{"compound": "Cu3AsS4", "space_group": "Pmn2_1", "system": "In atom occupying a Cu lattice site (InCu) (site 2 of 2), 1 in 12", "method": "DFT (r2SCAN)", "remark": "doubtful: it includes the strain energy of another functional's geometry", "substitution energy E_sub [eV]": 0.53}
{"compound": "Ni5Al3", "space_group": "Pbam", "system": "(100) surface plane, 7.4 Å film", "method": "BLYP", "remark": "doubtful: it includes the strain energy of another functional's geometry", "surface energy [J/m²]": 1.67}
{"compound": "Pt4Pd4Bi", "space_group": "I4/mmm", "system": "neutral Bi-on-Pd antisite, 27-atom cell, from the pure elements", "method": "DFT (PBEsol)", "defect formation energy [eV]": 0.57}
{"compound": "CuPtF6", "space_group": "R-3", "system": "(10-10) surface, 7.2 Å film", "method": "hybrid DFT (HSE06)", "computed energy band gap [eV]": 0.75}
{"compound": "La2Co2Pb3GeSi2", "space_group": "C2", "method": "DFT (r2SCAN)", "polycrystalline transverse sound velocity [km/s]": 2.179, "Debye temperature from elastic constants [K]": 258.7}
{"compound": "PtCuGa4", "space_group": "P4/mmm", "system": "(101) surface, 6.7 Å film", "method": "HISS+SOC", "electronic DOS in a window of about ±0.2 eV centered on the Fermi energy [states/eV per atom]": 0.217}
{"compound": "Ni6Zn2Ge", "space_group": "P-62m", "system": "(10-10) surface plane, 17.6 Å film", "method": "DFT (r2SCAN)", "computed energy band gap [eV]": 0.00}
{"compound": "Au5Ag4", "space_group": "I4/mmm", "system": "neutral native Ag interstitial (Ag_i), 27-atom cell, Au-rich", "method": "DFT (r2SCAN)", "defect formation energy [eV]": 4.92}
{"compound": "Hf6InSb", "space_group": "Pm-3", "system": "Sn atom occupying a Sb lattice site (SnSb), 1 in 4", "method": "AM05", "remark": "doubtful: it includes the strain energy of another functional's geometry", "substitution energy E_sub [eV]": 0.15}
{"compound": "ZrSn2S2Se4", "space_group": "C2/m", "method": "rVV10", "remark": "without LO-TO splitting", "highest Γ-point phonon frequency [cm⁻¹]": 280}
{"compound": "Nb4Cr4CN3", "space_group": "Amm2", "system": "neutral Cr-on-Nb antisite (next to 5 N), 24-atom cell", "method": "DFT (r2SCAN)", "remark": "doubtful", "average outward breathing displacement of the defect's nearest neighbours [angstrom]": -0.054, "maximum host-atom displacement [angstrom]": 0.062}
{"compound": "Y3BiTe2", "space_group": "C2/m", "system": "(100) surface plane, 12.3 Å film", "method": "hybrid DFT (HSE06)", "remark": "doubtful", "work function [eV]": 3.16}